hybrid DFT (HSE06) predicts that Ta_i in Al7 Ga1 N8 (#8) (an ordered alloy, with the pure elements as reservoirs) (remark: a lower state may be missing; not converged with the cell's size; a hybrid suits this metal reservoir poorly; not checked against measurements) has a formation energy at the VBM for charge state 0 of 10.88 eV and a formation energy at the VBM for charge state -1 of 14.76 eV.

r2SCAN with HSE06 band edges gives Ru on Ta's site in ferroelectric LiTaO3 (R3c) (in the growth that favours it most, with chemical potentials relative to the elements of -1.39 eV for Ru and -8.51 eV for Ta) (remark: not checked against measurements) a formation energy at the VBM for charge state +3 of -3.57 eV, a formation energy at the VBM for charge state +2 of -2.34 eV, a formation energy at the VBM for charge state +1 of -0.99 eV, a formation energy at the VBM for charge state 0 of 0.59 eV, a formation energy at the VBM for charge state -1 of 3.69 eV and a formation energy at the VBM for charge state -2 of 7.32 eV.

r2SCAN with HSE06 band edges gives As on Sr's site in cubic SrTiO3 (Pm-3m) (in the growth that favours it most, with chemical potentials relative to the elements of 0 eV for As and -5.09 eV for Sr) (remark: not checked against measurements) a formation energy at the VBM for charge state +1 of -1.79 eV and a formation energy (E_F = E_g/2) of -0.12 eV.

r2SCAN+rVV10 with HSE06 band edges predicts that Cu_i in As1 Ge1 Se1 (#52) (in the growth that favours it most, with chemical potentials relative to the elements of -0.12 eV for Cu) (remark: a lower state may be missing; the defect may not keep this charge in a larger cell; not checked against measurements) has a formation energy at the VBM for charge state +3 of 0.24 eV and a formation energy at the VBM for charge state +2 of -0.28 eV.

r2SCAN+rVV10 with HSE06 band edges + a hydrogenic model with r2SCAN's band mass predicts that Zn_Sb in rhombohedral antimony telluride (in the growth that favours it most, with chemical potentials relative to the elements of -1.07 eV for Zn and -0.33 eV for Sb) (remark: an unsure finite-size correction; not checked against measurements) has a formation energy at the VBM for charge state 0 of 0.50 eV.

r2SCAN with HSE06 band edges predicts that O_i in aluminum arsenide (in the growth that favours it most, with chemical potentials relative to the elements of -4.68 eV for O) (remark: a lower state may be missing; not checked against measurements) has a formation energy at the VBM for charge state 0 of 3.10 eV, a formation energy at the VBM for charge state -1 of 4.72 eV, a formation energy at the VBM for charge state -2 of 5.20 eV and a formation energy (E_F = E_g/2) of 3.10 eV.

hybrid DFT (HSE06) predicts that Zr_Be in bromellite (beryllium oxide) (with the pure elements as reservoirs) (remark: a hybrid suits this metal reservoir poorly; not checked against measurements) has a formation energy at the VBM for charge state -2 of 23.54 eV and a formation energy at the VBM for charge state -4 of 40.85 eV.

r2SCAN with HSE06 band edges predicts that Ta_Mg in rutile magnesium fluoride (#136) (in the growth that favours it most, with chemical potentials relative to the elements of 0 eV for Ta and -3.07 eV for Mg) (remark: not checked against measurements) has a formation energy at the VBM for charge state +1 of -3.51 eV, a formation energy at the VBM for charge state 0 of 3.70 eV and a formation energy at the VBM for charge state -1 of 13.39 eV.

r2SCAN with HSE06 band edges gives Bi on Si's site in alpha-Si3N4 (P31c) (on the 6c site with 4 N neighbours at a mean 1.74 Å, in the growth that favours it most, with chemical potentials relative to the elements of 0 eV for Bi and -1.6 eV for Si) (remark: not converged with the cell's size; not checked against measurements) a formation energy at the VBM for charge state +1 of 4.58 eV, a formation energy at the VBM for charge state -1 of 8.72 eV, a formation energy at the VBM for charge state -2 of 14.26 eV and a formation energy (E_F = E_g/2) of 5.66 eV.

r2SCAN+rVV10 with HSE06 band edges + a hydrogenic model with r2SCAN's band mass predicts that C on Sb's site in AlSb (F-43m) (in the growth that favours it most, with chemical potentials relative to the elements of 0 eV for C and -0.09 eV for Sb) (remark: not checked against measurements) has a formation energy at the VBM for charge state 0 of 2.39 eV.

r2SCAN with HSE06 band edges predicts that interstitial N in HfZrO4 (P-1) (an ordered alloy, in the growth that favours it most, with chemical potentials relative to the elements of -1.03 eV for N) (remark: a lower state may be missing; the guest may have taken a host atom's site; not checked against measurements) has a formation energy at the VBM for charge state -3 of 15.04 eV.

r2SCAN with HSE06 band edges predicts that Y_C in 3C-silicon carbide (in the growth that favours it most, with chemical potentials relative to the elements of -1.62 eV for Y and -0.4 eV for C) (remark: not converged with the cell's size; not checked against measurements) has a formation energy at the VBM for charge state +2 of 7.94 eV, a formation energy at the VBM for charge state +1 of 9.68 eV, a formation energy at the VBM for charge state 0 of 11.44 eV, a formation energy at the VBM for charge state -1 of 13.99 eV and a formation energy (E_F = E_g/2) of 10.16 eV.